First-principles data

Formula & Symmetry & Case & Theory & Adsorption energy E$_{ads}$ of F at the r2SCAN level [eV] \\
\hline
Hf$_4$NbC$_4$ & I4/m, #87 & (001) slab & DFT-r2SCAN & -2.262 \\
Hf$_3$GaC & Pm$\bar{3}$m, #221 & (100) slab, slab: large & DFT-r2SCAN & -2.689 \\
Zr2Fe3Al & P63/mmc & (10-10) surface, slab: large & DFT-r2SCAN & -2.591 \\
Zr$_2$InN & P6$_3$/mmc, #194 & (10$\bar{1}$0) slab & DFT-r2SCAN & -2.274 \\
ZrNi$_2$Al$_5$ & I4/mmm, #139 & (116) slab, slab: large & DFT-r2SCAN & -2.27 \\
ScAl$_2$Si & P4/mmm, #123 & (111) slab & DFT-r2SCAN & -1.633 \\
Hf$_2$ZnSb$_3$ & P$\bar{4}$m2, #115 & (001) slab & DFT-r2SCAN & -1.041 \\
MgAl$_2$Ge$_2$ & P$\bar{3}$m1, #164 & (0001) slab & DFT-r2SCAN & -2.467 \\
Hf5ZrN4 & C2/m & (11-2) surface & DFT-r2SCAN & -2.821 \\
Zr$_2$CuSi$_2$ & C2/m, #12 & (112) slab, slab: large & DFT-r2SCAN & -2.325 \\
Mg$_2$CuAl & Cmcm, #63 & (001) slab & DFT-r2SCAN & -2.031 \\
TmCu4Al8 & I4/mmm & (100) surface & DFT-r2SCAN & -2.113 \\
Hf$_2$SnC MAX phase & - & (0001) slab & DFT-r2SCAN & -3.226 \\
InTi4N3 & P63/mmc & (0001) surface, slab: large & DFT-r2SCAN & -1.733 \\
Mn4Al11 & P-1 & (111) surface & DFT-r2SCAN & -2.007 \\
CsCl-type RuAl & - & (110) slab & DFT-r2SCAN & -0.843 \\
Zr$_8$Pd$_3$Ag & P4/mmm, #123 & (001) slab & DFT-r2SCAN & -2.201 \\
ZrTiIr & Imma, #74 & (211) slab & DFT-r2SCAN & -3.151 \\
La3Ta2N6 & I4/mmm & (103) surface, slab: large & DFT-r2SCAN & -3.53 \\
Sr2CuSi & Amm2 & (001) surface & DFT-r2SCAN & -3.084 \\
TaW$_7$ & Im$\bar{3}$m, #229 & (110) slab & DFT-r2SCAN & -1.59 \\
InTi$_3$N$_2$ & P6$_3$/mmc, #194 & (10$\bar{1}$0) slab & DFT-r2SCAN & -1.978 \\
HfMoGe & Pnma & (210) surface & DFT-r2SCAN & -1.756 \\
V3Co & Fm-3m & (110) surface, slab: large & DFT-r2SCAN & -2.196 \\